According to MS2, MgIn₂Te₄ in No. 87 (remark: doubtful: it includes the strain energy of another functional's geometry) has a formation energy of -0.43 eV per atom.

At the r2SCAN+D3(BJ) level, TiGeN₂O in No. 9 (remark: doubtful: it includes the strain energy of another functional's geometry) shows a formation energy of -1.32 eV per atom.

According to OFR2, Ga₄AsBi₃ in No. 215 has a formation energy of -0.05 eV per atom.

According to HSE, Sr₂TaNbO₇ in No. 8 has a formation energy of -3.04 eV per atom.

At the AM05 level, CaRh2B2 in Fddd (remark: doubtful: it includes the strain energy of another functional's geometry) shows a formation energy of -0.58 eV per atom.

According to BLYP, In₄GaP₅ in No. 82 (remark: doubtful: it includes the strain energy of another functional's geometry) has a formation energy of -0.29 eV per atom.

According to revTPSS, K₂Tl₃InBr₆ in No. 5 (remark: doubtful: it includes the strain energy of another functional's geometry) has a formation energy of -1.16 eV per atom.

At the GGA-PBEsol level, Ca2BiNbO6 in R-3 shows a formation energy of -2.54 eV per atom.

At the r2SCAN+D3(BJ)-ATM level, ZnCd₃Te₃S in No. 8 (remark: doubtful: it includes the strain energy of another functional's geometry) shows a formation energy of -0.60 eV per atom.

According to optPBE-vdW, Na₂TlPBr₆ in No. 148 has a formation energy of -1.14 eV per atom.

According to GGA-PBEsol, SrSnO₃ in No. 63 has a formation energy of -2.27 eV per atom.

According to rVV10, Y₂GeBr₂ in No. 166 has a formation energy of -1.63 eV per atom.

According to optB88-vdW, MnZrO₃ in No. 148 (remark: doubtful: it includes the strain energy of another functional's geometry) has a formation energy of -2.82 eV per atom.

At the PET-OMat-S (machine-learned potential) level, Mn₂Mo in No. 139 shows a formation energy of 0.11 eV per atom.

According to PBEsol+SOC, TaNb₂Rh₃ in No. 123 (remark: doubtful: it includes the strain energy of another functional's geometry) has a formation energy of -0.42 eV per atom.

According to HSE, MgCdTe2 in R3m has a formation energy of -0.81 eV per atom.

At the DFT-LDA level, CsCaCO₃F in No. 187 (remark: doubtful: it includes the strain energy of another functional's geometry) shows a formation energy of -2.68 eV per atom.

According to RPA@r2SCAN, YAgSi in No. 187 (remark: doubtful: it includes the strain energy of another functional's geometry) has a formation energy of -0.51 eV per atom.

According to AM05, BaNiCu2 in R3m has a formation energy of 0.02 eV per atom.

At the GGA-PBEsol level, cubic Ti₂C shows a formation energy of -0.72 eV per atom.

According to r²SCAN, ZrCuAl in No. 194 has a formation energy of -0.41 eV per atom.

At the AM05 level, Ta₂WCu in No. 225 shows a formation energy of 0.13 eV per atom.

At the r2SCAN+SOC level, TaWMo₂N₄ in No. 164 shows a formation energy of -0.54 eV per atom.

At the r²SCAN level, Cs₂CuAuBr₆ in No. 139 shows a formation energy of -1.20 eV per atom.

At the GGA-PBEsol level, Ge₂LaNbO₆ in No. 146 (remark: doubtful: it includes the strain energy of another functional's geometry) shows a formation energy of -2.21 eV per atom.

According to revTPSS, Sn₃S₅Te in No. 156 (remark: doubtful: it includes the strain energy of another functional's geometry) has a formation energy of -0.37 eV per atom.

According to HSE, AuCrO2 in R-3m (remark: not the ground state) has a formation energy of -1.49 eV per atom.

At the DFT-LDA level, RuTeSe in Pmn21 (remark: doubtful: it includes the strain energy of another functional's geometry) shows a formation energy of -0.39 eV per atom.

At the r2SCAN+SOC level, In₃Al₂N₃P₂ in No. 160 shows a formation energy of -0.37 eV per atom.

According to GAM, PtAuBi₃ in No. 11 (remark: doubtful: it relaxed to a cell whose proportions differ from the given one's by over 8%) has a formation energy of -0.10 eV per atom.

According to GGA-PBEsol, CaAgSb in No. 186 has a formation energy of -0.72 eV per atom.

According to PET-OMat-S+D3(BJ) (machine-learned potential), KLi₂As in No. 160 has a formation energy of -0.58 eV per atom.